Simulation summary

ordered Cs0.2Rb0.8Br in #71; GGA-PBEsol; theoretical band gap: 4.22 eV
Al4PdIr2La in #166; HSE06 hybrid DFT; theoretical band gap: 0.00 eV
FeRuLaP2 in #119, (100) slab, 9.8 Å thick film; HISS; theoretical band gap: 0.00 eV
Hg3BeS4 in #215; DFT-LDA; theoretical band gap: 0.24 eV
Ag2SbTe2Se in Cmc21, (110) surface, 12.4 Å film; TM; theoretical band gap: 0.00 eV
AgLaS2O8 in #164; SCAN+rVV10; theoretical band gap: 3.95 eV
Li2RaGeTe2Se2 in Fmm2; HSE06 hybrid DFT; theoretical band gap: 1.77 eV
Al4GaInAs6 in #8; r²SCAN-L; theoretical band gap: 1.54 eV